DFT results

| Formula | Space group | Case | Theory | Remark | Result |
|---|---|---|---|---|---|
| GaRhRuZr | F-43m, no. 216 | - | r2SCAN | - | DOS near EF (about ±0.2 eV) 0.086 states/eV per atom |
| Ba4HIN2 | R-3m, no. 166 | - | r2SCAN+D3(BJ)-ATM | - | atomic volume 27.5 A^3/atom |
| Au4GaIn2La2Zn | C222, no. 21 | - | SOGGA | - | ΔEf -0.57 eV atom⁻¹ |
| MoO6Zn3 | R-3, no. 148 | - | PET-OMat-S (machine-learned potential) | - | frequency of the lowest Γ-point optical mode (negative values denote imaginary frequencies) -82.56 1/cm |
| Ag2AsS3 | Imm2 | - | optB88-vdW | doubtful: the average over energy may be far from the value at the Fermi level itself, and can even change the other way | DOS near EF (about ±0.2 eV) 0.551 states/eV per atom |
| Ga2In2NSb3 | Cm, no. 8 | under 3 GPa pressure | r2SCAN | - | atomic volume 25.1 A^3/atom |
| As6BiPRu4 | Cm, no. 8 | - | HSE06 | - | ΔE_mix vs. Pm Ru2As3P and Pm Ru2As3Bi 14.42 meV per atom |
| C5GeSi5Sn | P3m1, no. 156 | - | PBEsol | - | frequency of the lowest Γ-point optical mode (negative values denote imaginary frequencies) 64.53 1/cm |
| BrGaO4Sb2 | P4/mmm, no. 123 | - | PBEsol | - | reciprocal of the direction-averaged inverse hole effective mass 0.655 mₑ; median energy of optical excitations 5.375 eV |
| ordered Ga0.75Al0.25As0.25Sb0.5P0.25 | Pm, no. 6 | - | r2SCAN | doubtful | reciprocal of the direction-averaged inverse hole effective mass 0.273 mₑ |
| Cu2LuTe4Y | P2/m, no. 10 | - | PBEsol | without LO-TO splitting | highest optical phonon frequency at Γ 189 1/cm |
| GeIrTi | P-6m2, no. 187 | uniaxial strain ∥ [0001]: -1.5% | r2SCAN+SOC | - | atomic volume 14.8 A^3/atom |
| Cs2FI3V | Immm, no. 71 | uniaxial ε_[010] = +3%, ε⊥ = 0 | PET-OMat-S (machine-learned potential) | - | frequency of the lowest Γ-point optical mode (negative values denote imaginary frequencies) -34.84 1/cm |
| CsIrS2 | P-3m1, no. 164 | - | optB86b-vdW | - | ΔEf -0.79 eV atom⁻¹ |
| B2Nb4SSn | P-6m2, no. 187 | - | PBEsol | - | frequency of the lowest Γ-point optical mode (negative values denote imaginary frequencies) 91.78 1/cm; ab-plane electron-phonon resistivity at 300 K 16.71 μΩ cm; phonon-induced electrical resistivity in the c direction at 300 K 31.73 μΩ cm; electron-phonon coupling strength λ 0.334; electron mean free path at 300 K 7.577 nm |
| Ca2SSe | P4/mmm | +0.75% biaxial strain in the (001) plane | r2SCAN | - | strain energy 1.055 meV per atom; mean in-plane normal stress in the tension-positive convention 0.997 GPa |
| Sc2SbTe | R3m | - | LDA | - | atomic volume 24.1 A^3/atom |
| CGe4SiSn2 | Fmm2, no. 42 | uniaxial ε_[001] = +2.4%, ε⊥ = 0 | HSE06 | - | DOS near EF (about ±0.2 eV) 0.012 states/eV per atom; strain energy 5.232 meV per atom; tension-positive uniaxial stress 3.134 GPa |
| InSb3SeTe5 | Pm, no. 6 | - | PET-OMat-S+D3(BJ) (machine-learned potential) | - | ΔEf -0.19 eV atom⁻¹ |
| AuCuRb2Se2 | C2/m, no. 12 | uniaxial ε_[001] = +2%, ε⊥ = 0 | r2SCAN | - | frequency of the lowest Γ-point optical mode (negative values denote imaginary frequencies) 25.13 1/cm; mean clamped-ion dielectric constant 4.309; mean long-wavelength refractive index 2.076 |
| Ag2Rb2Se4Ti | C222, no. 21 | - | PBEsol | - | frequency of the lowest Γ-point optical mode (negative values denote imaginary frequencies) 31.15 1/cm; mean clamped-ion dielectric constant 5.735; mean long-wavelength refractive index 2.395 |
| CrB-type SiZr | - | - | LDA | - | frequency of the lowest Γ-point optical mode (negative values denote imaginary frequencies) 162.3 1/cm |
| Cd2Hg3Te5 | R3m | -3% biaxial strain in the (0001) plane | PBEsol | - | frequency of the lowest Γ-point optical mode (negative values denote imaginary frequencies) 15.99 1/cm |
| ordered In0.5Al0.25Ga0.25Te | C2, no. 5 | - | PET-MAD-S 1.6 (machine-learned potential) | doubtful: it relaxed to a cell whose proportions differ from the given one's by over 8%; without LO-TO splitting | highest optical phonon frequency at Γ 323 1/cm |